Simulation summary

Within harmonic transition-state theory on r2SCAN+rVV10//rev-vdW-DF2, the reaction MoCp2Cl2* → Mo(cyclo[CCHCHCHCH])CpCl2* + H* on Mo(110) precovered with 5.7 CH3 per nm² (slab cell with a surface area of 1.75 nm²) (remark: the same calculation in rev-vdW-DF2 missed its lab check on clean surfaces' barriers; any barrier to entering the layer is left out; may be too fast, as any rise to the separated fragments isn't counted) is found to have a log10 of the reactive uptake coefficient at 300 °C, excluding site blocking by the layer of 0.0.